* an extra Cl atom in amorphous Ru80P20, in one cell, at the most stable site, with nearby atoms Ru 2.31, Ru 2.34, Ru 2.38, Ru 2.47, Ru 2.56, Ru 2.79 Å away: DFT-r2SCAN (remark: a most stable site has a host atom moved to another place, and a lower one may have been missed; a learned potential made the glass) vibration frequency of the softest of the three chlorine modes in a static host 195 cm^-1, Cl vibrational frequency (host atoms fixed, middle of three modes) 261 cm^-1, Cl vib. freq. (highest of 3, fixed host) 306 cm^-1
* monoclinic ZrO$_2$ (P2$_1$/c, monoclinic), Ti$_\text{Zr}$–F$_\text{i}$ pair, charge -2, spin 1/2, about C1 symmetry, nucleus: O with 1 Ti at 1.97 Å and 2 Zr at 2.06 to 2.10 Å, 1.97 Å from the atom with the most spin: r²SCAN on HSE06 geometries (remark: in a test radical the isotropic part was over 25% off the all-electron value) isotropic ¹⁷O hyperfine constant A$_{iso}$ 5.12 MHz, anisotropic ¹⁷O hyperfine coupling constant b (A∥ = a + 2b) -0.24 MHz
* MgF2(110), ligand transfer F* + AlCl(CH3)2 → CH3* + AlFCl(CH3), which hands CH3 to a top Mg atom (originally bonded to 5 F), 1.58 nm² cell: HSE06-D3(BJ)//r²SCAN+rVV10 (remark: not checked against measurements) pre-reaction adsorption energy, negative for a bound state -1.99 eV, reaction energy before product desorption, relative to the separated reactants -0.68 eV, overall reaction energy for the lowest-energy surface structure found, separated reactants to separated products 1.54 eV
* cyclo[CH(CH$_2$CH$_3$)CH$_2$CH$_2$CH$_2$CH$_2$]* + * → cyclo[C(CH$_2$CH$_3$)CH$_2$CH$_2$CH$_2$CH$_2$]* + H* on CoSi$_2$(110) (Co/Si-terminated): r²SCAN+rVV10//rev-vdW-DF2 (remark: the same calculation in rev-vdW-DF2 missed its lab check) activation energy from the adsorbed reactant 1.26 eV, E$_a$,app (from the gas-phase reactant) 0.48 eV
* (Ti, C)-codoped rock-salt AlN with 2.08% of the cations replaced by Ti and 2.08% of the anions by C, fully relaxed Al$_{47}$TiCN$_{47}$ supercell, one special quasi-random structure: r²SCAN+rVV10 (remark: not checked against measurements) a-axis length 4.044 Å
* dissociation of adsorbed RhCl(CO)$_2$ into adsorbed Rh(CO)$_2$ and Cl on Al-precovered Rh(111) (11.9 Al atoms per nm²), in-plane cell area 1.01 nm²: rev-vdW-DF2 (remark: the search may have missed a lower arrangement of the layer) breaking Rh-Cl bond distance at the TS 2.97 Å, imaginary frequency of the transition state (magnitude, rigid slab) 40 cm^-1, transition-state net Bader charge of the adsorbate -2.16 e, zero-point energy correction to the forward activation energy -0.01 eV
* MoO$_2$I$_2$* + Al* → MoO$_2$I* + AlI* on Mo(111): optB88-vdW//rev-vdW-DF2 (remark: this method puts whole depositions too far uphill; a bond is so stretched that an adsorbate may be little more than its pieces; a pose with a barely broken bond is lower) ΔE$_{rxn}$ (species adsorbed separately) 0.52 eV
* monolayer ZrS2 on a polar monolayer of CuInP2Se6, √3×√3 on 1×1 cells, rotated by 30°, the polar layer strained to fit, the polar layer's dipole towards ZrS2, which lies on its side with the Cu: optB86b-vdW (remark: not checked against measurements; rough, as the gap is nearly or fully closed) electric potential of the vacuum above relative to the vacuum below 0.116 V